Simulation summary

| Compound | Space group | System | experimental value | Functional | Result |
|---|---|---|---|---|---|
| NiAs-type chromium(II) telluride | - | - | ordered moment = 2.45 μB (NiAs type, for Cr) | WC | density of states within about 0.4 eV of the Fermi energy 0.676 states/eV per atom; near-E_F spin polarization 33.30 %; maximum local spin moment 3.046 Bohr magnetons |
| Ge1 O14 P4 Sn1 | P1, No. 1 | Si-for-P substitution (Si_P) (site 3 of 4), with 25% silicon | - | SCAN | theoretical largest gap near E_F 4.297 eV; theoretical HOMO-LUMO energy gap ΔE_HL 0.000 eV |
| 1T-stannic selenide | - | nanosheet, number of layers: 2 | - | HSE06@PBE | ionization potential (IP) 6.37 eV |
| S1 Se1 Sn1 | Pm, No. 6 | nanosheet, 1-layer slab | - | r2SCAN+D3(BJ) | m_h* (harmonic average over directions) 0.380 mₑ |
| Ba1 O6 Sr1 Ti1 Zr1 | F-43m, No. 216 | - | - | r²SCAN | theoretical energy band gap 2.90 eV |
| TaNbRu₂ intermetallic | P4/mmm, No. 123 | - | - | PBEsol | bulk elastic modulus 254 GPa |
| KAgSb2S4 | C2 | - | - | PBEsol | E_form -0.43 eV/atom |
| Al2 N1 P1(11-20) surface | R3m, No. 160 | t_film = 5.2 Å | - | PBE+D3(BJ) | ionization potential (IP) 5.10 eV |